First-principles data

HSE06-D3//r²SCAN+rVV10 predicts that SnCl4 adsorbed at the fluorinated (-111) face of monoclinic HfO2, 18.3 F per square nanometre (coverage 0.76 per nm², intact) (remark: not checked against measurements; the surface is metastable, as it has a lower form) has an E_ad (negative values indicate attraction to the surface) of -0.69 eV.
HSE06-D3//r²SCAN+rVV10 predicts that SF4 adsorbed on Si(100)-(2×1), with one Cl on each dimer atom (coverage 0.85 per nm², intact) (remark: not checked against measurements; at best metastable, as a reacted form is lower in r2SCAN+rVV10) has an E_ad (negative values indicate attraction to the surface) of -0.22 eV.
r²SCAN+rVV10//rev-vdW-DF2 predicts that SiCl2 adsorbed on the Cu (111) facet (remark: the same calculation in rev-vdW-DF2 missed its lab check) has an adsorption energy, with more negative values meaning stronger binding of -2.37 eV and a formation energy relative to HCl(g), SiH4(g) and H2(g) of -2.28 eV.
HSE06-D3//r²SCAN+rVV10 predicts that SiCl4 adsorbed on β-Si3N4(0001) with 6.0 Si-H and 6.0 NH per nm² (coverage 0.67 per nm², intact) (remark: not checked against measurements) has an E_ad (negative values indicate attraction to the surface) of -0.53 eV.
HSE06-D3//r²SCAN+rVV10 gives adsorbed HfCl4 on alpha-quartz SiO2(0001), 9.7 geminal SiOH/nm² (coverage 0.70 per nm², intact) (remark: the same calculation in r2SCAN+rVV10 missed its lab check) an E_ad (negative values indicate attraction to the surface) of -1.16 eV.
r²SCAN+rVV10 predicts that octamethylcyclotetrasiloxane adsorbed on hydroxylated α-Al2O3(0001), with 15.3 bridging OH per nm² (coverage 0.73 per nm², intact) (remark: not checked against measurements) has an E_ad (negative values indicate attraction to the surface) of -1.05 eV.
optB88-vdW//rev-vdW-DF2 gives Rh(hfac)(CO)2 adsorbed on Rh(111) (hfac: hexafluoroacetylacetonate) (remark: the same calculation in rev-vdW-DF2 missed its lab check) an adsorption energy, with more negative values meaning stronger binding of -3.41 eV and an E_form (ref. Rh(s), CH4(g), H2O(g), HF(g), H2(g)) of 10.16 eV.
r²SCAN+rVV10//rev-vdW-DF2 gives SiCl3N(CH3)2 on Si-terminated tetragonal WSi2(112) (remark: the same calculation in rev-vdW-DF2 missed its lab check) an adsorption energy, with more negative values meaning stronger binding of -1.08 eV and a formation energy referenced to gas-phase CH4, NH3, SiH4, HCl and H2 of -2.08 eV.
rev-vdW-DF2//r²SCAN+rVV10 predicts that H2 on hydroxylated monoclinic ZrO2(-111) with 4.5 bridging OH per nm² (coverage 0.75 per nm², intact) (remark: not checked against measurements) has an E_ad (negative values indicate attraction to the surface) of -0.14 eV.
rev-vdW-DF2 predicts that NH3 adsorbed on Ru(0001) precovered with 1.9 chd per nm² (1.59 nm² cell, chd: 1,3-cyclohexadiene) (remark: this method missed its lab check on clean surfaces) has an adsorption energy, with more negative values meaning stronger binding of -0.91 eV.
RPA+rSE@PBEsol//r²SCAN+rVV10 predicts that TiCl4 adsorbed on hydroxylated hexagonal La2O3(0001), with 10.0 OH per nm² (coverage 0.83 per nm², intact) (remark: not checked against measurements; one of several forms of this termination; the surface is metastable, as it has a lower form; a bond of the surface opens) has an E_ad (negative values indicate attraction to the surface) of -3.29 eV.
r²SCAN+rVV10 gives SiMe3(NHSiMe3) adsorbed on bare monoclinic WO3(001) (coverage 0.92 per nm², intact) (remark: not checked against measurements; the gap nearly closes, so it's sensitive to the cell and method; at best metastable, as a reacted form is lower in r2SCAN+rVV10) an E_ad (negative values indicate attraction to the surface) of -1.04 eV.
r²SCAN+rVV10//rev-vdW-DF2 predicts that AlI adsorbed on the Mo (321) facet (remark: the same calculation in rev-vdW-DF2 missed its lab check) has an adsorption energy, with more negative values meaning stronger binding of -4.69 eV and an E_form (ref. Al(s), HI(g), H2(g)) of -3.83 eV.
RPBE//rev-vdW-DF2 predicts that CH3NCH2 adsorbed on Co/Si-terminated CoSi(100) (remark: the same calculation in rev-vdW-DF2 missed its lab check) has an adsorption energy, with more negative values meaning stronger binding of -0.90 eV and a formation energy relative to CH4(g), NH3(g) and H2(g) of 2.42 eV.
RPA@PBEsol//r²SCAN+rVV10 gives SiH4 on a distorted clean cubic TaN(100) surface (coverage 0.65 per nm², intact) (remark: not checked against measurements; distant slab atoms move, so it may depend on the cell's size; the thin slab distorts; the surface is metastable, as it has a lower form; at best metastable, as a reacted form is lower in r2SCAN+rVV10) an E_ad (negative values indicate attraction to the surface) of -0.83 eV.
optB88-vdW//rev-vdW-DF2 gives AlH2F on the Al-terminated (110) surface of Al3Ta (remark: the same calculation in rev-vdW-DF2 missed its lab check) an adsorption energy, with more negative values meaning stronger binding of -2.00 eV and an E_form (ref. Al(s), HF(g), H2(g)) of -2.67 eV.
rev-vdW-DF2 predicts that adsorbed Si2H6 on the silicon-terminated (111) surface of C54-phase TiSi2 already bearing 8.8 bromine adatoms per square nanometer (1.36 nm² cell) (remark: this method missed its lab check on clean surfaces; the surface itself rearranges; the layer has a lower arrangement that the search missed; may include a further rebuilding of the surface; the layer is metastable) has an adsorption energy, with more negative values meaning stronger binding of -0.32 eV.
rev-vdW-DF2 gives [CH3][N]1[SiH]2[N]([CH3])[C]12[CH3] adsorbed on Ir(111) (remark: this method missed its lab check; a pose with a barely broken bond is lower; some starts fell apart, so it may be short-lived) an adsorption energy, with more negative values meaning stronger binding of -3.98 eV and a formation energy ΔE_f with respect to gaseous CH4, NH3, SiH4 and H2 of 1.39 eV.
rev-vdW-DF2 predicts that ZnEt2 adsorbed on W(110), with half a layer of O in threefold hollows (2×1) (coverage 0.88 per nm², intact) (remark: not checked against measurements; at best metastable, as a reacted form is lower in r2SCAN+rVV10) has an E_ad (negative values indicate attraction to the surface) of -1.00 eV.
HSE06-D3//r²SCAN+rVV10 predicts that NO/wz-ZnO(10-10), hydroxylated (terminal OH: 3.0 nm⁻², bridging OH: 3.0 nm⁻², H2O: 3.0 nm⁻²) (coverage 0.75 per nm², intact) (remark: not checked against measurements) has an E_ad (negative values indicate attraction to the surface) of -0.15 eV.
r²SCAN+rVV10 gives tBuCOOH adsorbed on TiN(111), with a full layer of O in the places of the next N, and H on one O in three (coverage 1.08 per nm², intact) (remark: not checked against measurements; an idealized termination) an E_ad (negative values indicate attraction to the surface) of -1.14 eV.
optB88-vdW//rev-vdW-DF2 gives CH4 adsorbed on Si-terminated Mo5Si3(110) (remark: the same calculation in rev-vdW-DF2 missed its lab check) an adsorption energy, with more negative values meaning stronger binding of -0.19 eV.
RPA@PBEsol//r²SCAN+rVV10 gives TiCl4 adsorption on Ge(100)-2×1 with a single Cl on each atom of every dimer (coverage 0.78 per nm², intact) (remark: not checked against measurements) an E_ad (negative values indicate attraction to the surface) of -0.27 eV.
HSE06-D3//r²SCAN+rVV10 predicts that SiMe3(NMe2) adsorbed on a free monolayer of h-BN (coverage 0.74 per nm², intact) (remark: not checked against measurements) has an E_ad (negative values indicate attraction to the surface) of -0.55 eV.
RPBE//rev-vdW-DF2 gives SiCl3N(CH3)2 on the Si-terminated (10-12) surface of TaSi2 (remark: the same calculation in rev-vdW-DF2 missed its lab check) an adsorption energy, with more negative values meaning stronger binding of 0.39 eV and a formation energy referenced to gas-phase CH4, NH3, SiH4, HCl and H2 of 0.20 eV.
optB88-vdW//rev-vdW-DF2 gives CH3I on the Si-terminated PtSi(011) surface (axes b < a < c) (remark: the same calculation in rev-vdW-DF2 missed its lab check) an adsorption energy, with more negative values meaning stronger binding of -0.57 eV and a formation energy relative to CH4(g), HI(g) and H2(g) of 0.06 eV.